At the TASK level, CaSb2O4 in I4/mmm shows an electron effective mass of 0.34 m₀.

At the r²SCAN level, Ba₃SrZn₂O₆ in C2 (remark: doubtful) shows an electron effective mass of 0.64 m₀.

According to v2-sregTM, NaAlSiSe4 in I-4 has an electron effective mass of 0.82 m₀.

At the rev-vdW-DF2 level, BiNSe₂F₆ in Cmmm (remark: doubtful: two programs disagree under rev-vdW-DF2) shows an electron effective mass of 1.70 m₀.

At the PBEsol+U+D3(BJ) level, KCu₂AsO₄ in I222 shows an electron effective mass of 0.50 m₀.

According to TM, K₃MnO₄ (potassium hypomanganate) in I4̄2m has an electron effective mass of 2.34 m₀.

According to rev-vdW-DF2, ordered Ga₀.₅Al₀.₅S in P6̄m2 has an electron effective mass of 0.66 m₀.

According to HSE, K₇Ag₅Sb₄O₁₆ in P2 has an electron effective mass of 0.46 m₀.